Simulation summary

With r2SCAN+rVV10//rev-vdW-DF2, we obtain for RhH(CO)4(ads) → RhH(CO)3(ads) + CO(ads) on H-covered Rh(111), initial H coverage 9.9 atoms nm⁻² (simulation cell of 1.01 nm² in the surface plane) (remark: the same calculation in rev-vdW-DF2 missed its lab check on clean surfaces' barriers; an adsorbed state may be short-lived; it may split as it lands; the slab's lower magnetic state isn't used) a forward barrier E_a,fwd, referenced to the adsorbed reactant of 0.00 eV.

Calculations on H at the Σ9 (114)[1-10] symmetric tilt grain boundary in fcc Ir (interstitial, 3.19 solute atoms per nm²) with LAK + Landauer transport (remark: the same calculation in r2SCAN missed its lab check on pure metals' clean boundaries; a lower structure may exist; may not be converged) yield an increase in resistance-area product over the clean boundary of -0.043 fΩ m², a RA product of 0.526 fΩ m², a mean reflection coefficient for electrons of 51.5 % and a Landauer conductance per unit area of 0.9784 ×10¹⁵ S/m².

Calculations on chlorine incorporated in place of oxygen in an amorphous Ga-Zn-O network (Ga-to-Zn ratio of 1 to 5) (E_F = CBM, chemical-potential references ½Cl2, ½O2) with r²SCAN (remark: a learned potential made the glass; not checked against measurements) yield a site-to-site standard deviation of the formation energy in charge state +1 of 0.67 eV.

With RPBE//rev-vdW-DF2, we obtain for Al(CH3)2Cl* → Al(CH3)2* + Cl* on Al/Ni-terminated NiAl(110) with 3.0 Me-amd per nm² (1.64 nm² cell, Me-amd: N,N'-dimethylacetamidinate) a transition-state energy relative to the gas-phase reactant of 3.34 eV.

With harmonic transition-state theory on optB88-vdW//rev-vdW-DF2, we obtain for the reaction Ru(cymene)(chd)* + O* → Ru(chd)* + cyclo[C(CH(CH3)2)CHCHC(CH3)(O)CHCH]* on Ru(10-15) (chd: 1,3-cyclohexadiene, cymene: p-cymene) (remark: the same calculation in rev-vdW-DF2 missed its lab check on barriers; an adsorbate's ring lies on the surface, and has nearly left its metal; the barrier may be far too high, as the path may not begin at the reactant's lowest pose) a log10 of the forward rate constant in s⁻¹ at 200 °C, per site at unit coverages of -17.3, a log10 of the forward rate constant in s⁻¹ at 300 °C, per site at unit coverages of -12.0 and a log10 of the forward rate constant in s⁻¹ at 400 °C, per site at unit coverages of -8.3.

With r²SCAN, we obtain for a vacancy of Ge next to interstitial O in zinc-blende SiGe (space group F-43m) (an ordered alloy, charge 0, C2v symmetry, local vibrational mode: the 3rd highest of 5, mostly of atoms other than the defect's O) a harm. freq. of 423 1/cm, a harmonic mode frequency ω (64-site supercell, Brillouin zone sampled at one point) of 426 1/cm and a harmonic vibrational frequency with ¹⁸O substituted for ¹⁶O at the defect O atom of 422 1/cm.

With DD-PBE0 on HSE06 geometries, we obtain for Ca_Ga in β-Ga2O3 (space group C2/m, No. 12) (charge 0, spin 1/2, on the Ga site with 6 O at a mean 2.00 Å, about C1 symmetry, nucleus: Ga with 6 O at 1.93 to 2.08 Å, 3.51 Å from the atom with the most spin) a ⁶⁹Ga quadrupolar coupling constant C_Q of 8.26 MHz and a spin density integrated over the atom's Voronoi cell of -0.001 electrons.

Calculations on the La_Zr–La_Zr center in monoclinic ZrO2 (charge -1, spin 1/2, about C1 symmetry, nucleus: Zr with 7 O at 2.07 to 2.20 Å, 2.18 Å from the atom with the most spin) with HSE (remark: this charge is never the stable one) yield a spin density integrated over the atom's Voronoi cell of -0.016 electrons, a local s-channel spin population (PAW-sphere projection) of -0.003 electrons, an atomic p spin population ρ_p (PAW sphere) of -0.001 electrons and a d-orbital spin population in the atom's PAW sphere of -0.012 electrons.